DFT results

gas-phase reaction ZrCl3(NHEt) → ZrCl3(NH2) + C2H4 by ωB97M-V//PBE0-D3(BJ) (remark: not checked against measurements) -> reaction enthalpy at 298 K 74.3 kJ mol⁻¹, free energy change ΔG for the reaction at 298 K, 1 bar 24 kJ mol⁻¹, free energy change ΔG for the reaction at 500 K, 1 bar -12 kJ mol⁻¹, free energy change ΔG for the reaction at 700 K, 1 bar -49 kJ mol⁻¹
the gas-phase reaction HCN → CN + H by r2SCAN+rVV10//PBE0-D3(BJ) -> reaction enthalpy at 298 K 519.9 kJ mol⁻¹
GeH4 + AlCl3 → GeH3Cl + AlHCl2 (gas-phase ligand exchange) by PBE0-D3(BJ)//ωB97X-D3(BJ) (remark: not checked against measurements) -> enthalpy of reaction at 298 K 78.4 kJ mol⁻¹
Nb(CH3)3Cl2 + Al(CH3)3 → Nb(CH3)4Cl + Al(CH3)2Cl (gas-phase ligand exchange) by ωB97M-V//ωB97X-D3(BJ) (remark: not checked against measurements) -> enthalpy of reaction at 298 K 12.3 kJ mol⁻¹, Gibbs free energy of the products relative to the reactants at 100 °C and 1 bar 13.9 kJ mol⁻¹, Gibbs free energy of the products relative to the reactants at 200 °C and 1 bar 13.4 kJ mol⁻¹, Gibbs free energy of the products relative to the reactants at 300 °C and 1 bar 12.6 kJ mol⁻¹, Gibbs free energy of the products relative to the reactants at 400 °C and 1 bar 11.7 kJ mol⁻¹
the gas-phase ligand exchange Co(tmeda)Cl2 + Si2H6 → CoH(tmeda)Cl + SiH3SiH2Cl, tmeda: tetramethylethylenediamine by PW6B95-D3(BJ)//ωB97X-D3(BJ) (remark: not checked against measurements) -> enthalpy of reaction at 298 K 99.5 kJ mol⁻¹
gas-phase reaction NbH5 + H2O → NbH4(OH) + H2 by ωB97M-V//PBE0-D3(BJ) (remark: not checked against measurements) -> reaction enthalpy at 298 K -188.8 kJ mol⁻¹, free energy change ΔG for the reaction at 298 K, 1 bar -178 kJ mol⁻¹, free energy change ΔG for the reaction at 500 K, 1 bar -172 kJ mol⁻¹, free energy change ΔG for the reaction at 700 K, 1 bar -167 kJ mol⁻¹
protonolysis reaction MoF6 + CH3CH(CH3)OH → Mo(CH3CH(CH3)O)F5 + HF in the gas phase by PW6B95-D3(BJ)//ωB97X-D3(BJ) (remark: the same calculation in ωB97M-V missed its lab check on transition metals' reaction enthalpies) -> enthalpy of reaction at 298 K -47.4 kJ mol⁻¹
gas-phase reaction PMe3 + HF → PMe2F + CH4 by ωB97M(2)//PBE0-D3(BJ) -> reaction enthalpy at 298 K -65.0 kJ mol⁻¹
gas-phase reaction PtF5 → PtF4 + F by optB88-vdW//PBE0-D3(BJ) (remark: not checked against measurements; spin-orbit coupling is treated only roughly) -> reaction enthalpy at 298 K 171.1 kJ mol⁻¹
gas-phase reaction BiMe3 + NH3 → BiMe2(NH2) + CH4 by CCSD(T)//PBE0-D3(BJ) (remark: not checked against measurements) -> reaction enthalpy at 298 K -9.0 kJ mol⁻¹
gas-phase reaction PCl3 + NH3 → PCl2(NH2) + HCl by CCSD(T)//PBE0-D3(BJ) (remark: not checked against measurements) -> reaction enthalpy at 298 K -4.4 kJ mol⁻¹
the gas-phase reaction Hf(MeCp)2(CH3)2 + SiH3OH → Hf(OSiH3)(MeCp)2(CH3) + CH4, second reactant: a molecular model of a lone silanol, in its smallest model; surface modeled: silica by PBE0-D3(BJ)//ωB97X-D3(BJ) (remark: not checked against measurements) -> enthalpy of reaction at 298 K -191.3 kJ mol⁻¹
gas-phase reaction HfCpCl3 + SiH3OH → Hf(OSiH3)CpCl2 + HCl, second reactant: a molecular model of a lone silanol, in its smallest model; surface modeled: silica by PW6B95-D3(BJ)//ωB97X-D3(BJ) (remark: not checked against measurements) -> enthalpy of reaction at 298 K -0.2 kJ mol⁻¹
gas-phase reaction CH3NHCH2CH2N(CH3)CH3 → CH3NHCH2CH2NCH3 + CH3 by r2SCAN-D4//PBE0-D3(BJ) (remark: not checked against measurements) -> reaction enthalpy at 298 K 275.2 kJ mol⁻¹
MoO2I2 + Al(CH3)3 → MoO2(CH3)I + Al(CH3)2I (gas-phase ligand exchange) by ωB97M-V//ωB97X-D3(BJ) (remark: not checked against measurements) -> enthalpy of reaction at 298 K -40.3 kJ mol⁻¹, Gibbs free energy of the products relative to the reactants at 100 °C and 1 bar -45.5 kJ mol⁻¹, Gibbs free energy of the products relative to the reactants at 200 °C and 1 bar -47.4 kJ mol⁻¹, Gibbs free energy of the products relative to the reactants at 300 °C and 1 bar -49.3 kJ mol⁻¹, Gibbs free energy of the products relative to the reactants at 400 °C and 1 bar -51.4 kJ mol⁻¹
gas-phase reaction AlH(CH3)2 → Al(CH2)(CH3) + H2 by CCSD(T)//PBE0-D3(BJ) (remark: not checked against measurements) -> reaction enthalpy at 298 K 267.4 kJ mol⁻¹
gas-phase reaction AlH3 → AlH2 + H by RPBE//PBE0-D3(BJ) (remark: not checked against measurements) -> reaction enthalpy at 298 K 324.2 kJ mol⁻¹
the gas-phase reaction In(NMe2) → InH + MeN=CH2 by ωB97M(2)//PBE0-D3(BJ) (remark: not checked against measurements) -> reaction enthalpy at 298 K 148.0 kJ mol⁻¹
protonolysis reaction MoCl5 + HN(CH3)2 → Mo(N(CH3)2)Cl4 + HCl in the gas phase by r2SCAN-D4//ωB97X-D3(BJ) (remark: the same calculation in ωB97M-V missed its lab check on transition metals' reaction enthalpies) -> enthalpy of reaction at 298 K -37.5 kJ mol⁻¹
abstraction reaction AlF3 + H → AlF2 + HF in the gas phase by CCSD(T)//ωB97X-D3(BJ) -> enthalpy of reaction at 298 K 83.4 kJ mol⁻¹
gas-phase reaction Mo(CH2CHCH2)Cp(CO)2 → MoCp(CO)2 + CH2CHCH2 by ωB97M-V//PBE0-D3(BJ) (remark: not checked against measurements; a ground state's spin is unsure) -> reaction enthalpy at 298 K 331.7 kJ mol⁻¹
gas-phase reaction Al(dmap)(CH3)2 → Al(dmap) + C2H6, dmap: 1-dimethylamino-2-propoxide by rev-vdW-DF2//PBE0-D3(BJ) (remark: not checked against measurements) -> reaction enthalpy at 298 K 146.4 kJ mol⁻¹
gas-phase reaction between In(CH3)3 and SiCl2 yielding the insertion product In(SiCl2CH3)(CH3)2 by PW6B95-D3(BJ)//ωB97X-D3(BJ) -> enthalpy of reaction at 298 K -198.3 kJ mol⁻¹
gas-phase reaction CdEt2 → CdHEt + C2H4 by r2SCAN-D4//PBE0-D3(BJ) (remark: not checked against measurements) -> reaction enthalpy at 298 K 94.5 kJ mol⁻¹